Crystal  Space group  Method  Result
V2RuRh  Amm2  r2SCAN  V 3d orbital occupancy per atom 3.8; EF-referenced center of mass of the occupied V 3d partial DOS -2.15 eV; Ru 4d orbital occupancy per atom 7.3; EF-referenced center of mass of the occupied Ru 4d partial DOS -2.88 eV; Rh 4d orbital occupancy per atom 8.2; EF-referenced center of mass of the occupied Rh 4d partial DOS -3.43 eV
C9H10Br2N2O3  P-1  r2SCAN+rVV10  C 2p orbital occupancy per atom 2.5; centroid of the occupied C 2p PDOS (E_VBM = 0) -5.54 eV; H 1s orbital occupancy per atom 0.6; centroid of the occupied H 1s PDOS (E_VBM = 0) -5.97 eV; O 2p orbital occupancy per atom 4.6; centroid of the occupied O 2p PDOS (E_VBM = 0) -4.14 eV
NiIr  R-3m  r2SCAN  Ni 3d orbital occupancy per atom 8.7; EF-referenced center of mass of the occupied Ni 3d partial DOS -2.26 eV; Ir 5d orbital occupancy per atom 7.9; EF-referenced center of mass of the occupied Ir 5d partial DOS -3.69 eV
Mg14NbSn  Amm2  r2SCAN  Nb 4d orbital occupancy per atom 5.0; EF-referenced center of mass of the occupied Nb 4d partial DOS -1.54 eV; Sn 5s orbital occupancy per atom 1.7; EF-referenced center of mass of the occupied Sn 5s partial DOS -7.82 eV; Sn 5p orbital occupancy per atom 3.9; EF-referenced center of mass of the occupied Sn 5p partial DOS -3.08 eV
SmMoO4Br  P-1  r2SCAN  Br 4p orbital occupancy per atom 5.5; centroid of the occupied Br 4p PDOS (E_VBM = 0) -1.27 eV
Ba7AsS5  Cmcm  r2SCAN+rVV10  S 3p orbital occupancy per atom 5.5; EF-referenced center of mass of the occupied S 3p partial DOS -3.50 eV
YCoAl  P-62m  r2SCAN  Y 4d orbital occupancy per atom 2.2; EF-referenced center of mass of the occupied Y 4d partial DOS -2.14 eV; Co 3d orbital occupancy per atom 7.9; EF-referenced center of mass of the occupied Co 3d partial DOS -1.71 eV; Al 3p orbital occupancy per atom 2.3; EF-referenced center of mass of the occupied Al 3p partial DOS -2.64 eV
Ag6Te2Se  C2/m  r2SCAN  Ag 4d orbital occupancy per atom 9.9; EF-referenced center of mass of the occupied Ag 4d partial DOS -4.44 eV; Te 5s orbital occupancy per atom 1.8; EF-referenced center of mass of the occupied Te 5s partial DOS -11.90 eV; Te 5p orbital occupancy per atom 4.8; EF-referenced center of mass of the occupied Te 5p partial DOS -3.33 eV
stannite-type Cu2ZnGeTe4  -  r2SCAN+rVV10  Ge 4p orbital occupancy per atom 2.4; Te 5s orbital occupancy per atom 1.8; EF-referenced center of mass of the occupied Te 5s partial DOS -11.92 eV; Te 5p orbital occupancy per atom 4.6; EF-referenced center of mass of the occupied Te 5p partial DOS -3.45 eV
Ni5GaB  P4/mmm  r2SCAN  B 2p orbital occupancy per atom 2.9; EF-referenced center of mass of the occupied B 2p partial DOS -4.25 eV
Ca11Ga7  Fm-3m  r2SCAN  Ga 4s orbital occupancy per atom 1.5; EF-referenced center of mass of the occupied Ga 4s partial DOS -5.53 eV; Ga 4p orbital occupancy per atom 3.2; EF-referenced center of mass of the occupied Ga 4p partial DOS -1.37 eV
C6H18N2O10Te2V2  P2_1/c  r2SCAN+U+rVV10  N 2p orbital occupancy per atom 3.0; centroid of the occupied N 2p PDOS (E_VBM = 0) -6.63 eV; H 1s orbital occupancy per atom 0.6; centroid of the occupied H 1s PDOS (E_VBM = 0) -5.23 eV; V 3d orbital occupancy per atom 2.9; centroid of the occupied V 3d PDOS (E_VBM = 0) -2.82 eV
Sc5ZrRu4  P4/mmm  r2SCAN  Sc 3d orbital occupancy per atom 1.8; EF-referenced center of mass of the occupied Sc 3d partial DOS -1.76 eV; Zr 4d orbital occupancy per atom 3.1; EF-referenced center of mass of the occupied Zr 4d partial DOS -1.00 eV; Ru 4d orbital occupancy per atom 7.6; EF-referenced center of mass of the occupied Ru 4d partial DOS -1.76 eV
Ag2GaAlTe4  I-4  r2SCAN+rVV10  Te 5s orbital occupancy per atom 1.7; centroid of the occupied Te 5s PDOS (E_VBM = 0) -11.39 eV; Te 5p orbital occupancy per atom 4.5; centroid of the occupied Te 5p PDOS (E_VBM = 0) -2.74 eV
Mg2Sn3O8  C2/m  r2SCAN  Sn 5s orbital occupancy per atom 0.7; centroid of the occupied Sn 5s PDOS (E_VBM = 0) -5.90 eV; Sn 5p orbital occupancy per atom 0.9; centroid of the occupied Sn 5p PDOS (E_VBM = 0) -3.34 eV; O 2p orbital occupancy per atom 5.1; centroid of the occupied O 2p PDOS (E_VBM = 0) -1.90 eV
NpRu2Si2  I4/mmm  r2SCAN  Si 3p orbital occupancy per atom 2.6; EF-referenced center of mass of the occupied Si 3p partial DOS -3.59 eV
TaV2Te6  C2/m  r2SCAN+rVV10  Ta 5d orbital occupancy per atom 4.0; EF-referenced center of mass of the occupied Ta 5d partial DOS -2.82 eV; V 3d orbital occupancy per atom 3.9; EF-referenced center of mass of the occupied V 3d partial DOS -1.61 eV; Te 5s orbital occupancy per atom 1.8; EF-referenced center of mass of the occupied Te 5s partial DOS -11.25 eV
PdZr2S4  Fd-3m  r2SCAN  Pd 4d orbital occupancy per atom 9.2; EF-referenced center of mass of the occupied Pd 4d partial DOS -1.99 eV; Zr 4d orbital occupancy per atom 2.7; S 3p orbital occupancy per atom 4.6; EF-referenced center of mass of the occupied S 3p partial DOS -4.08 eV
LuPdGa2  Cmcm  r2SCAN  Ga 4s orbital occupancy per atom 1.0; EF-referenced center of mass of the occupied Ga 4s partial DOS -6.87 eV; Ga 4p orbital occupancy per atom 2.3; EF-referenced center of mass of the occupied Ga 4p partial DOS -3.12 eV
CaSbO2Br  P21/m  r2SCAN  Br 4p orbital occupancy per atom 5.7; centroid of the occupied Br 4p PDOS (E_VBM = 0) -2.12 eV
Li3Ni2H7  I4/mmm  r2SCAN  Ni 3d orbital occupancy per atom 8.8; EF-referenced center of mass of the occupied Ni 3d partial DOS -2.67 eV; H 1s orbital occupancy per atom 1.4; EF-referenced center of mass of the occupied H 1s partial DOS -5.48 eV
MnCoRhSb  F-43m  r2SCAN  Mn 3d orbital occupancy per atom 5.6; EF-referenced center of mass of the occupied Mn 3d partial DOS -3.11 eV; Co 3d orbital occupancy per atom 7.9; EF-referenced center of mass of the occupied Co 3d partial DOS -2.55 eV; Rh 4d orbital occupancy per atom 8.6; EF-referenced center of mass of the occupied Rh 4d partial DOS -3.31 eV
BaAg2SiSe4  I222  r2SCAN+rVV10  Ag 4d orbital occupancy per atom 9.8; centroid of the occupied Ag 4d PDOS (E_VBM = 0) -4.44 eV; Ba 5p orbital occupancy per atom 6.0; centroid of the occupied Ba 5p PDOS (E_VBM = 0) -13.81 eV; Si 3p orbital occupancy per atom 2.3; Se 4p orbital occupancy per atom 4.8
Ti2Pt2In  P4_2/mnm  r2SCAN  In 5p orbital occupancy per atom 2.5; EF-referenced center of mass of the occupied In 5p partial DOS -3.30 eV
SrAsP2  C2/m  r2SCAN  As 4s orbital occupancy per atom 1.7; EF-referenced center of mass of the occupied As 4s partial DOS -11.83 eV; As 4p orbital occupancy per atom 3.3; EF-referenced center of mass of the occupied As 4p partial DOS -4.62 eV; P 3p orbital occupancy per atom 3.9; EF-referenced center of mass of the occupied P 3p partial DOS -3.62 eV
Rb2NaNiF6  I4/mmm  r2SCAN+U  Rb 4p orbital occupancy per atom 6.0; centroid of the occupied Rb 4p PDOS (E_VBM = 0) -7.65 eV; Ni 3d orbital occupancy per atom 7.9; centroid of the occupied Ni 3d PDOS (E_VBM = 0) -3.24 eV; F 2p orbital occupancy per atom 5.7; centroid of the occupied F 2p PDOS (E_VBM = 0) -2.36 eV
Y3NiAg2In3  P-62m  r2SCAN  In 5s orbital occupancy per atom 1.2; EF-referenced center of mass of the occupied In 5s partial DOS -5.79 eV; In 5p orbital occupancy per atom 2.5; EF-referenced center of mass of the occupied In 5p partial DOS -2.37 eV
Y3RhPt2Ga2Sn  Amm2  r2SCAN  Sn 5p orbital occupancy per atom 2.8; EF-referenced center of mass of the occupied Sn 5p partial DOS -2.98 eV
CaCo4Sn2Ge4  I-42m  r2SCAN  Co 3d orbital occupancy per atom 8.1; EF-referenced center of mass of the occupied Co 3d partial DOS -2.01 eV; Sn 5s orbital occupancy per atom 1.4; EF-referenced center of mass of the occupied Sn 5s partial DOS -7.97 eV; Sn 5p orbital occupancy per atom 2.6; EF-referenced center of mass of the occupied Sn 5p partial DOS -4.06 eV
Rb2OsBr4F2  C2/m  r2SCAN+rVV10  F 2p orbital occupancy per atom 5.5; centroid of the occupied F 2p PDOS (E_VBM = 0) -5.34 eV
BiSb7Te12  C2/m  r2SCAN+rVV10  Bi 6s orbital occupancy per atom 2.0; centroid of the occupied Bi 6s PDOS (E_VBM = 0) -11.25 eV; Bi 6p orbital occupancy per atom 2.6; Sb 5s orbital occupancy per atom 1.9; centroid of the occupied Sb 5s PDOS (E_VBM = 0) -9.17 eV; Sb 5p orbital occupancy per atom 2.8
TaFe3  R3m  r2SCAN  Ta 5d orbital occupancy per atom 4.1; EF-referenced center of mass of the occupied Ta 5d partial DOS -2.78 eV; Fe 3d orbital occupancy per atom 6.7; EF-referenced center of mass of the occupied Fe 3d partial DOS -2.83 eV